Computed values

crystal & space group & system & functional & remark & result \\
\hline
orthorhombic Ca3Mn2O7 & Cmc2_1 & (010) facet, atoms: as cut, against: InP & band alignment (HSE06, as a correction to r²SCAN) & - & ΔEc relative to InP (HSE06) -0.70 eV; HSE06 hole injection barrier from InP 2.03 eV; minimum band offset relative to InP (HSE06) -0.70 eV \\
Y3ScO6 & Ia-3 & (111) facet, against: InP & band alignment (HSE06, as a correction to r²SCAN) & - & ΔEc relative to InP (HSE06) 2.69 eV; HSE06 hole injection barrier from InP 1.31 eV; HSE06 barrier min(Φe, Φh) for injection from InP at the most stable surface 1.31 eV \\
Sc6WO12 & R-3 & (0001) facet & band alignment (HSE06, as a correction to r²SCAN) & - & ΔEc relative to InP (HSE06) 1.24 eV; HSE06 hole injection barrier from InP 2.20 eV; HSE06 barrier min(Φe, Φh) for injection from InP at the most stable surface 1.24 eV \\
Pb2WO5 & C2/m & (11-1) facet & band alignment (HSE06, as a correction to r²SCAN+U) & - & ΔEc relative to InP (HSE06) 2.24 eV; HSE06 hole injection barrier from InP 0.40 eV; HSE06 barrier min(Φe, Φh) for injection from InP at the most stable surface 0.40 eV \\
Sc2SnO5 & C2/c & (310) surface & band alignment (HSE06, as a correction to r²SCAN) & about 0.5 eV more on a face of like energy & ΔEc relative to InP (HSE06) 1.85 eV \\
trirutile-type MgTa2O6 & - & (110) facet & band alignment (HSE06, as a correction to r²SCAN) & - & ΔEc relative to InP (HSE06) 0.04 eV; HSE06 hole injection barrier from InP 3.07 eV; HSE06 barrier min(Φe, Φh) for injection from InP at the most stable surface 0.04 eV \\
orthorhombic YMnO3 & Pnma & (100) surface & band alignment (HSE06, as a correction to r²SCAN) & - & ΔEc relative to InP (HSE06) 1.21 eV; HSE06 hole injection barrier from InP 0.16 eV; HSE06 barrier min(Φe, Φh) for injection from InP at the most stable surface 0.16 eV \\
polar orthorhombic HfO2 & Pca2_1 & (210) facet & band alignment (HSE06, as a correction to r²SCAN) & about 0.8 eV less on a face of like energy & ΔEc relative to InP (HSE06) 2.56 eV \\
Cd3SiO5 & P4/nmm & (101) surface & band alignment (HSE06, as a correction to r²SCAN) & - & ΔEc relative to InP (HSE06) -0.19 eV; HSE06 hole injection barrier from InP 1.35 eV; HSE06 barrier min(Φe, Φh) for injection from InP at the most stable surface -0.19 eV \\
CaMo2O4 & I-4m2 & (100) surface & band alignment (HSE06, as a correction to r²SCAN) & - & ΔEc relative to InP (HSE06) -0.22 eV; HSE06 hole injection barrier from InP 0.64 eV; HSE06 barrier min(Φe, Φh) for injection from InP at the most stable surface -0.22 eV \\
tetragonal SrWO4 & - & (001) facet & band alignment (HSE06, as a correction to r²SCAN+U) & - & ΔEc relative to InP (HSE06) 1.91 eV; HSE06 hole injection barrier from InP 2.79 eV; HSE06 barrier min(Φe, Φh) for injection from InP at the most stable surface 1.91 eV \\